Computed values

r2SCAN+rVV10 predicts that the (111) Br4K2Pd surface (P4/mmm) (outermost layer Br, subsurface K2PdBr2) has an out-of-plane displacement of outer bromine atoms (positive away from the slab centre) of -0.02 Å.
r²SCAN predicts that the (2-1-16) surface of Si5O(PO4)6 (R-3) (ending in O (out of 3 O) over 2 O, SiO, 2 O (out of 3 O) and O) has an out-of-plane displacement of outer oxygen atoms (positive away from the slab centre) of 0.34 Å.
r2SCAN+rVV10 predicts that the (010) Ba2GeS2Se2 surface (P2_1/m) (outermost layer Se, subsurface Ba2GeS2) has an out-of-plane displacement of outer selenium atoms (positive away from the slab centre) of -0.11 Å.
r²SCAN predicts that the (311) cubic Laves phase Rh2Yb surface (outermost layer half a layer of Rh, subsurface Yb) has an out-of-plane displacement of outer rhodium atoms (positive away from the slab centre) of -0.23 Å.
r²SCAN predicts that the (10-10) Mg2Pd3Sn surface (P-3m1) (outermost layer MgPd, subsurface PdSn) has an out-of-plane displacement of outer magnesium atoms (positive away from the slab centre) of -0.09 Å and an out-of-plane displacement of outer palladium atoms (positive away from the slab centre) of -0.29 Å.
r²SCAN predicts that the (010) surface of Zn2TeS (Cm) (ending in Zn2TeS over Zn2TeS) has an out-of-plane displacement of outer sulfur atoms (positive away from the slab centre) of -0.07 Å and an out-of-plane displacement of outer tellurium atoms (positive away from the slab centre) of 0.32 Å.
r2SCAN+rVV10 predicts that the (111) vacancy-ordered double perovskite Br6K2Pt surface (outermost layer KBr3, subsurface Pt) has an out-of-plane displacement of outer bromine atoms (positive away from the slab centre) of 0.01 Å and an out-of-plane displacement of outer potassium atoms (positive away from the slab centre) of -0.32 Å.
r2SCAN+U gives the (10-12) CoO6TiW surface (P-31c) (outermost layer 2 O, subsurface 2 O and TiW) an out-of-plane displacement of outer oxygen atoms (positive away from the slab centre) of 0.01 Å.
r²SCAN predicts that the (110) L12 FePt3 surface (Pm-3m) (outermost layer half a layer of FePt, subsurface 2 Pt) has an out-of-plane displacement of outer iron atoms (positive away from the slab centre) of -0.25 Å and an out-of-plane displacement of outer platinum atoms (positive away from the slab centre) of -0.16 Å.
r²SCAN gives the (101) NSc2Zr surface (Immm) (outermost layer Sc, subsurface ZrN) an out-of-plane displacement of outer scandium atoms (positive away from the slab centre) of -0.20 Å.
r²SCAN predicts that the (110) surface of Zr2Fe (I4/mcm) (ending in half a plane of Zr over Zr) has an out-of-plane displacement of outer zirconium atoms (positive away from the slab centre) of -0.42 Å.
r2SCAN+rVV10 gives the (100) Sb2Se5Te surface (Cmcm) (outermost layer half a layer of Sb2Se5Te, subsurface Sb2Se5Te) an out-of-plane displacement of outer antimony atoms (positive away from the slab centre) of 0.17 Å and an out-of-plane displacement of outer tellurium atoms (positive away from the slab centre) of 0.11 Å.